First-principles data

Task: estimate the r²SCAN result for Lu<sub>2</sub>TeS<sub>2</sub> (space group R-3m).
Answer: energy of formation -2.0 eV/atom

Task: estimate the HSE06 result for ZnSnGeO5 (space group C2/c, monoclinic).
Answer: energy of formation -1.6 eV/atom

Q: What does r²SCAN give for Cs2NaPO4 (space group P21/m)?
A: The energy of formation is -2.4 eV/atom.

Task: estimate the r²SCAN result for ScRh<sub>3</sub>B (space group Pm-3m).
Answer: energy of formation -0.8 eV/atom

Task: estimate the r²SCAN result for Ca<sub>2</sub>PF (space group Pmmn).
Answer: energy of formation -2.4 eV/atom

Task: estimate the PBE result for RuPdB<sub>2</sub> (space group P-6m2).
Answer: energy of formation -0.2 eV/atom

Task: estimate the r²SCAN result for wurtzite-stannite Cu<sub>2</sub>MgSiS<sub>4</sub>.
Answer: energy of formation -0.8 eV/atom

Q: What does r²SCAN give for CaBeAl<sub>2</sub>Si (space group I4mm)?
A: The energy of formation is -0.3 eV/atom.

Q: What does r²SCAN give for Ti<sub>2</sub>GaSb<sub>3</sub> (space group P-4m2)?
A: The energy of formation is -0.4 eV/atom.

Q: What does r²SCAN give for Y2H2O (space group P-3m1)?
A: The energy of formation is -1.7 eV/atom.

Task: estimate the r²SCAN result for YPtBi (space group F-43m).
Answer: energy of formation -1.2 eV/atom

Task: estimate the r²SCAN result for Mg<sub>2</sub>AuAl<sub>3</sub> (space group P6<sub>3</sub>/mmc).
Answer: energy of formation -0.3 eV/atom

Q: What does r²SCAN+rVV10 give for IrSBr (space group Pmmn)?
A: The energy of formation is -0.4 eV/atom.

Q: What does r²SCAN+rVV10 give for YP12I3 (space group Cmc21)?
A: The energy of formation is -0.4 eV/atom.

Task: estimate the PBE result for Ti2AgH2 (space group I4/mmm).
Answer: energy of formation -0.3 eV/atom

Task: estimate the r²SCAN result for Ba<sub>8</sub>Hf<sub>7</sub>TiO<sub>24</sub> (space group Amm2).
Answer: energy of formation -3.6 eV/atom

Task: estimate the r²SCAN result for MgZrTc<sub>4</sub> (space group F-43m).
Answer: energy of formation -0.1 eV/atom

Q: What does r²SCAN give for K<sub>2</sub>(NH<sub>2</sub>)Br (space group Cmm2)?
A: The energy of formation is -0.9 eV/atom.

Task: estimate the r²SCAN result for BeGa<sub>2</sub>O<sub>4</sub> (space group P-3m1).
Answer: energy of formation -2.3 eV/atom

Task: estimate the r²SCAN+rVV10 result for Sc<sub>4</sub>CI<sub>4</sub>Cl (space group C2/m).
Answer: energy of formation -1.3 eV/atom

Q: What does r²SCAN+rVV10 give for Sr<sub>2</sub>Zn<sub>2</sub>Br (space group P6<sub>3</sub>/mmc)?
A: The energy of formation is -0.9 eV/atom.

Task: estimate the r²SCAN result for lithium digermanate (space group C2/m).
Answer: energy of formation -2.0 eV/atom

Q: What does r²SCAN give for Li2Ni3Si4 (space group P-3m1)?
A: The energy of formation is -0.3 eV/atom.

Q: What does r²SCAN+rVV10 give for Cs<sub>2</sub>Hg<sub>3</sub>PbBi<sub>4</sub> (space group P4mm)?
A: The energy of formation is -0.1 eV/atom.